RPBE//rev-vdW-DF2 run on dissociation of SiI2OC(CH3)(CHC(CH3)(O))* into acac* and SiI2* on Si-terminated CoSi2(111), acac: acetylacetonate (remark: not checked against measurements) finished: reaction energy at infinite separation of the adsorbed species = -0.07 eV
scalar-relativistic r2SCAN run on an isolated pair of neutral Zn and Os atoms, lowest electronic state found, spin-unrestricted finished: excess of α over β electrons at an interatomic distance of 0.35 Å = 0.00, excess of α over β electrons at an interatomic distance of 0.4 Å = 0.00, excess of α over β electrons at an interatomic distance of 0.45 Å = 0.00, excess of α over β electrons at an interatomic distance of 0.5 Å = 0.00, excess of α over β electrons at an interatomic distance of 0.6 Å = 0.00, excess of α over β electrons at an interatomic distance of 0.7 Å = 0.00
RPBE + transition-state theory with r2SCAN vibrations run on NiSi2 in Fm-3m, #225, off-stoichiometric, +0.2 at.% Si (remark: the same calculation in r2SCAN missed its lab check on diffusion in compounds; which defect holds an off-stoichiometry is unsure; leaves out a mechanism that could be faster) finished: activation energy for net-transport (non-tracer) diffusion of whole formula units at 300 °C = 2.22 eV, log10 of the mass-transport (not tracer) diffusion coefficient of whole formula units in cm²/s at 100 °C = -30.1, log10 of the mass-transport (not tracer) diffusion coefficient of whole formula units in cm²/s at 300 °C = -19.7, log10 of the mass-transport (not tracer) diffusion coefficient of whole formula units in cm²/s at 400 °C = -16.8
r²SCAN run on hydrogen at the Σ13 (431)[-111] symmetric tilt boundary of face-centered cubic Cu, solute replacing Cu at the GB plane, 0.98 nm² of boundary per solute atom (remark: this method missed its lab check) finished: energy of the segregated solute minus that of the solute on an interstitial site in bulk Cu = -0.20 eV
RPBE-D3//r2SCAN+rVV10 run on C2H6 on a Si(100)-(2×1) slab whose dimer atoms each carry one F, non-dissociative adsorption, θ = 0.85 nm⁻² (remark: not checked against measurements) finished: ΔE_ads (negative means binding) = -0.14 eV
ωB97M-V//r2SCAN+rVV10 run on glassy HfF4, reaction Hf(CO)2* + 4 F* → Hf vacancy + HfF4(CO)2(g) at a top Hf atom (originally bonded to 6 F), lateral cell area of 1.39 nm² (remark: not checked against measurements; a state may be metastable; one site of one small amorphous model) finished: energy to desorb the etch product = 3.02 eV
one-shot HSE06 on r2SCAN+rVV10 orbitals and geometries run on T-phase (P42/nmc) ZrO2 (101) film with 6 layers of metal ions and vacuum on both sides, indexed to lattice parameters 3.6, 3.6 and 5.2 Å, clean slab, each 45 Å² surface cell containing 1 O vacancy and 2 Gd on second-cation-layer Zr sites (remark: not checked against measurements; the k-mesh can miss a band edge; 4f levels left out) finished: IE (dopant-side face) = 6.81 eV, ionization energy at the surface far from the dopants = 7.88 eV, electron affinity χ on the dopant side = 1.51 eV, E_vac − E_CBM at the far surface = 2.59 eV, calculated bandgap energy (counting any surface states) = 5.3 eV
RPBE//rev-vdW-DF2 run on reaction Al(hfac)(CH3)* → Al(hfac)* + CH3* on Al-terminated θ-CuAl2(001), hfac: hexafluoroacetylacetonate (remark: this method puts whole depositions too far uphill) finished: reaction energy at infinite separation of the adsorbed species = 0.88 eV
PBEsol ΔSCF on r2SCAN geometries run on alpha-Al2O3, C at an interstitial site, charge 0, atom: O with 1 C at 1.31 Å and 2 Al at 1.78 to 2.20 Å, 1.3 Å from the defect (remark: such values missed their lab check) finished: EB(O 1s) − EB(O 1s, perfect crystal) = 0.60 eV
PBE0-D3(BJ)/SMD//B3LYP-D4 run on the aqueous cleavage of the Ge-H bond of GeH(GeH3)F-H (a cluster model of germanium) by OH⁻, 3 further explicit waters, etchant at 1 mol/L, an alternative to the lowest path found, associative path (remark: this method missed its lab check; rough, as a constrained structure stands in for a saddle; ωB97M-V's barriers for Ge and SiGe are far above those from measured etch rates) finished: Δ‡G at 25 °C (greatest increase from the reactants or any preceding local minimum) = 96.4 kJ/mol
scalar-relativistic r2SCAN run on N–Sr pair (neutral atoms, isolated), lowest-energy spin-unrestricted solution found finished: ⟨S²⟩(R = 0.45 Å) = 0.76, ⟨S²⟩(R = 0.5 Å) = 0.75, ⟨S²⟩(R = 0.6 Å) = 0.75, ⟨S²⟩(R = 0.7 Å) = 0.75, ⟨S²⟩(R = 0.8 Å) = 0.75, ⟨S²⟩(R = 0.9 Å) = 0.75
r2SCAN+rVV10 run on rearranged model of OH-containing a-SiO2 with HCl adsorbed at an areal density of 1.4 nm⁻², removal of one surface atom as H2O(g), lateral cell area of 1.45 nm² (remark: not checked against measurements; a rebuilt layer, which a real surface needn't reach; an upper bound; one patch of a glass that a learned potential made) finished: lowest removal energy found among the sites, with any ligands supplied by the surface = 0.90 eV